Computed values

- α-cristobalite SiO2(101) with 4.9 Q³ silanols/nm², O atom (bonded to C and Al; accepting an H bond from O; one of 2 alike) of intact adsorbed Al(OEt)3, coverage 0.61 per nm²: r²SCAN ΔSCF on r²SCAN+rVV10 geometries (remark: not checked against measurements) core-level O 1s binding-energy shift (relative to O bonded to C and Al in gaseous Al(OEt)3) -0.43 eV, initial-state part of the O 1s shift (relative to O bonded to C and Al in gaseous Al(OEt)3) 0.28 eV, final-state (screening) part of the O 1s shift (relative to O bonded to C and Al in gaseous Al(OEt)3) -0.71 eV
- zinc on the indium site with added hydrogen near the interface of a-HfO2 on a-In2O3, 3.1 Å into the amorphous In2O3 from interface 1: HSE06 (remark: one site in one model; includes a wider rearrangement of the stack; not checked against measurements) E_b(H) at constant q = +2 (vs. free H atom, E_b > 0 means bound) 5.56 eV, energy gain on capture of a free H atom (positive if bound), Fermi level at the a-In2O3 valence band maximum 5.56 eV, binding energy with respect to atomic H (positive = exothermic binding) at E_F = E_V + E_g/2 of amorphous In2O3 5.11 eV
- gaseous AlMe2(NH2), name: amidodimethylaluminium: G0W0@ωB97X-D3(BJ)//ωB97X-D3(BJ) IE of occupied level 1, numbered from the top with degenerate levels merged 9.8 eV
- interstitial Rh atom in a-SiO2 with an OH:Si ratio of 1:6, Fermi level at mid-gap: r²SCAN+rVV10 on r²SCAN geometries (remark: not checked against measurements; the glass is a bond-switching model) minimum-energy charge state q 1 e
- gaseous Hf(OSiH2OSiH2(cyclo[CHCHCHCHCH]))CpCl2: ωB97X-D3(BJ) dipole moment 3.92 D
- amorphous oxide of Ga and Zn in the atomic ratio 1:2, O atom (bonded to 1 Ga and 2 Zn; 3.45 Å from the defect) at an O vacancy with one H 2.1 Å away (charge +1; as H on metal; the missing O was bonded to 3 Ga; the metals nearest to the vacant site are Ga at 1.9 Å, Ga at 2.2 Å, Ga at 2.4 Å, Zn at 2.6 Å and Zn at 2.7 Å): r2SCAN (remark: such values missed their lab check; a learned potential made the glass) ¹⁷O quadrupole coupling C_Q (eQV_zz/h) 5.07 MHz, EFG asymmetry parameter η 0.82
- RuSi (space group Pm-3m), in shear on (110) along [1-10], other stresses relaxed: r2SCAN (remark: not checked against measurements; approximate; only a few wavevectors were tested) ideal strength (true stress, limited by phonon instability) 19.9 GPa, engineering shear strain γ at first instability 12.0 %
- the reaction HfHCpN* → HfCpN* + H* on Hf/N-terminated HfN(100): rev-vdW-DF2 (remark: this method missed its lab check) energy barrier for the surface reaction from the adsorbed initial state 1.31 eV